Relaxed structures from a DFT study of HfCp(NMe2)3 adsorbed on Si(100)-(2×1), with one Cl on each dimer atom

They can include metastable forms and reference structures, such as a clean host or a free molecule. Learned potentials proposed many of the starting structures, and made any amorphous part.

A slab (C11Cl8H39HfN3Si56), relaxed in r2SCAN+rVV10 with the first 32 atoms held:
118
Lattice="10.8715 0 0 0 10.8715 0 0 0 35" pbc="T T F"
H 0.805 0.805 5.004
H 6.24 0.804 5
H 1.913 1.913 5.004
H 7.35 1.914 5
H 3.523 3.523 5.004
H 8.958 3.522 5
H 4.63 4.63 5.004
H 10.068 4.632 5
H 0.804 6.24 5
H 6.241 6.241 5.004
H 7.348 7.348 5.004
H 1.914 7.35 5
H 3.522 8.958 5
H 8.959 8.959 5.004
H 4.632 10.068 5
H 10.066 10.066 5.004
Si 0 0 5.927
Si 5.436 0 5.927
Si 2.718 2.718 5.927
Si 8.154 2.718 5.927
Si 0 5.436 5.927
Si 5.436 5.436 5.927
Si 2.718 8.154 5.927
Si 8.154 8.154 5.927
Si 4.077 1.359 7.286
Si 9.513 1.359 7.286
Si 1.359 4.077 7.286
Si 6.795 4.077 7.286
Si 4.077 6.795 7.286
Si 9.513 6.795 7.286
Si 1.359 9.513 7.286
Si 6.795 9.513 7.286
Si 8.132 0.022 8.643
Si 5.458 2.696 8.641
Si 10.85 2.74 8.643
Si 8.176 5.414 8.641
Si 2.696 5.458 8.643
Si 0.021 8.133 8.642
Si 5.414 8.176 8.643
Si 2.739 10.851 8.642
Si 1.359 1.359 9.923
Si 4.077 4.075 9.92
Si 6.795 6.794 9.92
Si 9.513 9.513 9.923
Si 6.793 1.36 10.076
Si 9.513 4.078 10.077
Si 1.357 6.796 10.077
Si 4.074 9.512 10.076
Si 0 0 11.246
Si 2.719 2.717 11.244
Si 5.436 5.434 11.24
Si 8.155 8.15 11.243
Si 5.431 0.001 11.471
Si 8.153 2.719 11.471
Si -0.001 5.438 11.475
Si 2.713 8.156 11.475
Si 9.575 1.296 12.722
Si 4.008 1.422 12.727
Si 1.425 4.012 12.721
Si 6.73 4.143 12.722
Si 4.138 6.725 12.717
Si 9.447 6.862 12.731
Si 6.857 9.447 12.714
Si 1.29 9.579 12.731
Si 2.208 0.507 13.944
Si 0.5 2.219 13.932
Si 4.934 3.22 13.932
Si 3.222 4.93 13.937
Si 7.648 5.94 13.94
Si 5.936 7.647 13.921
Si 10.36 8.665 13.943
Si 8.646 10.373 13.93
Cl 2.693 0.031 15.886
Cl 0.003 2.727 15.864
Cl 5.454 2.722 15.864
Cl 2.728 5.427 15.874
Cl 8.131 5.457 15.884
Cl 5.414 8.143 15.852
Cl 10.839 8.189 15.889
Cl 8.126 10.866 15.862
H 5.53 10.766 17.221
H 8.464 2.368 17.563
H 7.724 8.819 17.842
H 10.085 0.549 17.889
C 5.186 10.775 18.244
H 7.309 7.244 18.543
H 8.996 7.788 18.499
C 8.229 2.253 18.633
H 5.116 2.079 18.726
C 7.96 8.126 18.656
H 4.917 8.61 18.713
H 7.22 2.634 18.796
C 9.733 0.443 18.926
C 4.977 1.057 19.04
C 4.856 9.642 19.026
N 8.353 0.876 19.07
H 8.921 2.91 19.182
H 9.845 10.269 19.216
H 10.411 1.047 19.551
N 7.8 8.761 19.949
Hf 6.933 10.599 20.038
C 4.534 0.638 20.311
C 4.461 10.097 20.307
H 9.178 7.513 20.948
H 7.504 6.947 21.001
C 8.133 7.851 21.022
H 4.305 1.285 21.143
H 4.17 9.469 21.136
H 9.222 0.21 21.62
N 7.15 0.101 22.031
H 7.997 8.336 21.989
C 8.524 0.321 22.455
H 5.229 0.012 22.878
H 8.664 1.329 22.873
C 6.261 0.208 23.163
H 8.821 10.47 23.231
H 6.304 1.208 23.622
H 6.532 10.358 23.95

A slab (C11Cl8H39HfN3Si56), relaxed in r2SCAN+rVV10 with the first 32 atoms held:
118
Lattice="10.8715 0 0 0 10.8715 0 0 0 35" pbc="T T F"
H 0.805 0.805 5.004
H 6.24 0.804 5
H 1.913 1.913 5.004
H 7.35 1.914 5
H 3.523 3.523 5.004
H 8.958 3.522 5
H 4.63 4.63 5.004
H 10.068 4.632 5
H 0.804 6.24 5
H 6.241 6.241 5.004
H 7.348 7.348 5.004
H 1.914 7.35 5
H 3.522 8.958 5
H 8.959 8.959 5.004
H 4.632 10.068 5
H 10.066 10.066 5.004
Si 0 0 5.927
Si 5.436 0 5.927
Si 2.718 2.718 5.927
Si 8.154 2.718 5.927
Si 0 5.436 5.927
Si 5.436 5.436 5.927
Si 2.718 8.154 5.927
Si 8.154 8.154 5.927
Si 4.077 1.359 7.286
Si 9.513 1.359 7.286
Si 1.359 4.077 7.286
Si 6.795 4.077 7.286
Si 4.077 6.795 7.286
Si 9.513 6.795 7.286
Si 1.359 9.513 7.286
Si 6.795 9.513 7.286
Si 8.131 0.022 8.642
Si 5.457 2.697 8.642
Si 10.85 2.74 8.643
Si 8.175 5.415 8.643
Si 2.697 5.457 8.642
Si 0.022 8.132 8.641
Si 5.415 8.175 8.643
Si 2.74 10.85 8.643
Si 1.36 1.361 9.922
Si 4.078 4.077 9.922
Si 6.794 6.794 9.925
Si 9.512 9.512 9.919
Si 6.793 1.359 10.076
Si 9.512 4.077 10.078
Si 1.36 6.796 10.075
Si 4.078 9.513 10.078
Si 10.87 0 11.239
Si 2.72 2.719 11.245
Si 5.435 5.433 11.248
Si 8.156 8.154 11.243
Si 5.435 0.002 11.475
Si 8.15 2.718 11.472
Si 0.002 5.438 11.471
Si 2.719 8.153 11.473
Si 9.575 1.293 12.719
Si 4.009 1.424 12.728
Si 1.428 4.017 12.722
Si 6.727 4.138 12.73
Si 4.139 6.726 12.727
Si 9.449 6.86 12.723
Si 6.864 9.45 12.722
Si 1.293 9.581 12.719
Si 2.203 0.509 13.934
Si 0.497 2.224 13.925
Si 4.929 3.218 13.945
Si 3.221 4.933 13.949
Si 7.653 5.937 13.935
Si 5.945 7.647 13.924
Si 10.371 8.657 13.933
Si 8.662 10.368 13.937
Cl 10.858 2.75 15.849
Cl 2.652 0.017 15.884
Cl 5.411 2.703 15.881
Cl 2.739 5.434 15.886
Cl 8.137 5.455 15.878
Cl 5.469 8.149 15.866
Cl 0.011 8.153 15.865
Cl 8.175 10.865 15.877
H 2.939 8.44 17.271
H 4.935 10.491 17.713
H 2.516 2.188 17.758
H 0.466 0.716 17.954
H 6.163 0.759 18.265
C 2.847 8.164 18.311
H 6.496 9.889 18.304
C 5.712 10.646 18.469
H 0.687 8.523 18.717
C 2.78 1.91 18.789
H 3.868 1.888 18.864
H 4.916 7.539 18.858
C 0.77 0.656 19.01
C 3.884 7.682 19.144
C 1.654 8.202 19.074
N 2.211 0.629 19.164
H 2.41 2.718 19.439
H 0.307 10.638 19.442
H 0.335 1.528 19.521
N 5.165 10.583 19.807
Hf 3.246 9.953 20.044
C 3.335 7.439 20.424
C 1.955 7.757 20.378
H 6.64 0.941 20.68
H 7.001 10.082 20.733
C 6.185 10.819 20.804
H 1.258 7.687 21.2
H 3.879 7.08 21.285
H 3.274 1.424 21.582
H 5.76 10.758 21.806
N 3.018 10.25 22.048
C 3.063 0.78 22.44
H 2.11 1.11 22.879
H 2.76 8.365 22.94
H 3.85 0.956 23.189
C 2.785 9.42 23.206
H 1.832 9.67 23.699
H 3.576 9.557 23.959
